compound  symmetry  case  method  remark  result
wurtzite BeO  -  iron interstitial (Fe_i), μ_i = μ_i(pure element) for every species  rev-vdW-DF2 with HSE06 band edges  a lower state may be missing; not checked against measurements  formation energy with Fermi level in mid gap 9.47 eV; most stable charge with Fermi level in mid gap 1 e
In3AlAs4  P-43m  Br on As's site, an ordered alloy, with the pure elements as reservoirs  HSE06 hybrid DFT  not checked against measurements  formation energy with Fermi level in mid gap 0.08 eV; most stable charge with Fermi level in mid gap 2 e; formation energy with Fermi level at valence band top (charge +2) -0.95 eV
rhombohedral Sb2Te3  R-3m  bismuth-for-antimony substitution (Bi_Sb), μ_i = μ_i(pure element) for every species  r2SCAN+rVV10 with HSE06 band edges  an unsure finite-size correction; not checked against measurements  formation energy with Fermi level in mid gap -0.32 eV; most stable charge with Fermi level in mid gap 0.00 e
YAG (Y3Al5O12)  Ia-3d  cadmium-for-yttrium substitution (Cd_Y), μ_i = μ_i(pure element) for every species  r2SCAN with HSE06 band edges  not checked against measurements  formation energy with Fermi level in mid gap 6.96 eV; most stable charge with Fermi level in mid gap -1 e
rutile GeO2  -  gold interstitial (Au_i), μ_i = μ_i(pure element) for every species  rev-vdW-DF2 with HSE06 band edges  a lower state may be missing; not checked against measurements  formation energy with Fermi level in mid gap 8.00 eV; most stable charge with Fermi level in mid gap 1 e
ordered ZnSe0.25S0.75  P-43m  fluorine-for-selenium substitution (F_Se), ordered compound, μ_i set to the pure elements  HSE06 hybrid DFT  not checked against measurements  formation energy with Fermi level in mid gap -1.21 eV; most stable charge with Fermi level in mid gap 1 e; formation energy with Fermi level at valence band top (charge +1) -2.73 eV; formation energy with Fermi level at valence band top (charge -1) 2.14 eV
Ge4SeS3  P-1  Re on Ge's site, an ordered alloy, on the 2i site with 2 S + 1 Se neighbours at a mean 2.48 Å, with the pure elements as reservoirs  r2SCAN+rVV10 with HSE06 band edges  not checked against measurements  formation energy with Fermi level in mid gap 1.58 eV; most stable charge with Fermi level in mid gap -1 e
ferroelectric LiNbO3  R3c  silver interstitial (Ag_i), μ_i = μ_i(pure element) for every species  r2SCAN with HSE06 band edges  a lower state may be missing; the guest may have taken a host atom's site; not checked against measurements  formation energy with Fermi level in mid gap 1.78 eV; most stable charge with Fermi level in mid gap 1 e